formula  space group  system  functional  remark  result  experiment
LaScCr<sub>2</sub>O<sub>6</sub>  R3, no. 146  at p = 5 GPa  r²SCAN  -  hole mass (harmonic mean over directions) 4.445 m_e; largest spin moment on one atom 2.745 μB  -
In<sub>3</sub>Ga<sub>2</sub>AlN<sub>6</sub>  Cm, no. 8  under uniaxial strain of -1% in the [001] direction  PBE  -  hole mass (harmonic mean over directions) 0.292 m_e  -
Ag<sub>3</sub>In<sub>2</sub>CoO<sub>6</sub>  C2/m, no. 12  -  PBEsol  -  hole mass (harmonic mean over directions) 1.199 m_e  -
ordered MoSe<sub>1.5</sub>Te<sub>0.5</sub>  P3m1, no. 156  +0.8% isotropic strain within the (0001) plane  r2SCAN+rVV10  -  hole mass (harmonic mean over directions) 1.038 m_e  -
Sn<sub>2</sub>GeSeTe<sub>2</sub>  P3m1, no. 156  (0001) in-plane biaxial strain of +1%, no out-of-plane cell relaxation  GLLB-SC  doubtful: the k-points may have missed a band edge, or a crossing of bands  hole mass (harmonic mean over directions) 0.097 m_e  -
Cd5S4Se  Imm2  +1.2% uniaxial strain along [001]  PBEsol  -  hole mass (harmonic mean over directions) 0.261 m_e; energy relative to the unstrained cell 0.270 meV/atom; uniaxial stress, positive in tension 0.334 GPa  -
ordered In<sub>0.5</sub>Al<sub>0.25</sub>Ga<sub>0.25</sub>S<sub>0.25</sub>Se<sub>0.75</sub>  P3m1, no. 156  under uniaxial strain of -1.6% in the [1-100] direction  LDA  -  hole mass (harmonic mean over directions) 0.224 m_e  -
anatase TiO<sub>2</sub>  -  -  mBJ  -  hole mass (harmonic mean over directions) 1.895 m_e  hole mass 0.8 m_e (anatase)
ordered WS<sub>0.75</sub>Se<sub>1.25</sub>  P3m1, no. 156  (0001) in-plane biaxial strain of +2%, no out-of-plane cell relaxation  GFN1-xTB (tight binding)  -  hole mass (harmonic mean over directions) 0.712 m_e; energy relative to the unstrained cell 9.503 meV/atom; mean in-plane stress, positive in tension 4.057 GPa  -
ordered CuIn<sub>0.5</sub>Al<sub>0.5</sub>O<sub>2</sub>  P-3m1, no. 164  -  PBE  doubtful  hole mass (harmonic mean over directions) 3.362 m_e  -
Sr<sub>2</sub>HfPbO<sub>6</sub>  Pmm2, no. 25  -  r²SCAN  doubtful  hole mass (harmonic mean over directions) 0.785 m_e  -
Sn<sub>3</sub>SiGe<sub>5</sub>C<sub>9</sub>  P31m, no. 157  -1% isotropic strain within the (0001) plane  GLLB-SC  -  hole mass (harmonic mean over directions) 0.387 m_e  -
ordered Ge<sub>1.5</sub>Si<sub>1.5</sub>N<sub>4</sub>  C2, no. 5  -1% isotropic strain within the (010) plane  PBEsol  doubtful  hole mass (harmonic mean over directions) 1.337 m_e  -
Li<sub>6</sub>SbBi  R-3m, no. 166  -  r²SCAN  -  hole mass (harmonic mean over directions) 0.252 m_e  -
YCuSe<sub>2</sub>  P2<sub>1</sub>/c, no. 14  (100) in-plane biaxial strain of +3%, no out-of-plane cell relaxation  PBEsol  -  hole mass (harmonic mean over directions) 0.275 m_e; energy relative to the unstrained cell 19.00 meV/atom; mean in-plane stress, positive in tension 4.746 GPa  -
Al4TeSe2S  R3m  -  LDA  -  hole mass (harmonic mean over directions) 0.303 m_e; shear modulus (Hill average) 19.18 GPa; Young's modulus (Hill average) 47.73 GPa; elastic constant C11 97.61 GPa; elastic constant C12 24.97 GPa  -
MnSO4  Cmcm  -  LDA+U  -  hole mass (harmonic mean over directions) 1.116 m_e; largest spin moment on one atom 4.649 μB  ordered moment 4.8 μB (orthorhombic, for Mn, 4.2 K)
Al4As3Sb  Cm  +4.5% biaxial strain in the (010) plane  LDA  -  hole mass (harmonic mean over directions) 0.179 m_e; energy relative to the unstrained cell 41.36 meV/atom; mean in-plane stress, positive in tension 5.882 GPa  -
ordered Hf<sub>0.5</sub>Ti<sub>0.5</sub>O<sub>2</sub>  P2<sub>1</sub>/c, no. 14  +6.75% shear deformation between [001] and [010]  WC  -  hole mass (harmonic mean over directions) 2.675 m_e; energy relative to the unstrained cell 30.12 meV/atom; shear stress 12.56 GPa  -
PbHgSSe  R3m, no. 160  -  WC  -  hole mass (harmonic mean over directions) 0.528 m_e  -
α-NaVO3  C2/c  +0.5% biaxial strain in the (100) plane  PBEsol  doubtful  hole mass (harmonic mean over directions) 4.342 m_e  -
Sr<sub>2</sub>SnTiO<sub>6</sub>  P4/mmm, no. 123  -  AM05  doubtful  hole mass (harmonic mean over directions) 1.081 m_e  -
Sr2SnS4  Ama2  -  GLLB-SC  doubtful  hole mass (harmonic mean over directions) 0.921 m_e  -
ordered Mg<sub>0.75</sub>Hg<sub>0.25</sub>S<sub>0.75</sub>Se<sub>0.25</sub>  Pm, no. 6  -  PBEsol  -  hole mass (harmonic mean over directions) 0.416 m_e  -
ordered Sr<sub>0.5</sub>Ca<sub>0.5</sub>S<sub>0.5</sub>Te<sub>0.5</sub>  R3m, no. 160  -  rVV10  -  hole mass (harmonic mean over directions) 0.406 m_e  -
ordered MoS<sub>0.5</sub>Se<sub>1.5</sub>  P-3m1, no. 164  +0.75% isotropic strain within the (0001) plane  LDA  -  hole mass (harmonic mean over directions) 0.792 m_e; energy relative to the unstrained cell 1.608 meV/atom; mean in-plane stress, positive in tension 1.801 GPa  -
La<sub>4</sub>O<sub>3</sub>S<sub>3</sub>  P2/m, no. 10  at p = 6 GPa  PBEsol  doubtful  hole mass (harmonic mean over directions) 0.629 m_e  -
BaCd<sub>2</sub>P<sub>2</sub>  P-3m1, no. 164  -  r²SCAN  -  hole mass (harmonic mean over directions) 0.193 m_e  -
PbSnI<sub>6</sub>  R3, no. 146  under uniaxial strain of -2.4% in the [11-20] direction  r2SCAN+D3(BJ)  -  hole mass (harmonic mean over directions) 0.986 m_e; energy relative to the unstrained cell 1.226 meV/atom; uniaxial stress, positive in tension -0.378 GPa  -
ordered Cd<sub>0.75</sub>Zn<sub>0.25</sub>Te<sub>0.5</sub>Se<sub>0.5</sub>  Pm, no. 6  -2.25% isotropic strain within the (001) plane  PBE+D4  -  hole mass (harmonic mean over directions) 0.163 m_e  -
BaPbHf2O6  Pmm2  -  PBE  doubtful  hole mass (harmonic mean over directions) 1.640 m_e  -
ZrGeO<sub>4</sub>  I-4m2, no. 119  -  PBEsol  doubtful  hole mass (harmonic mean over directions) 5.155 m_e  -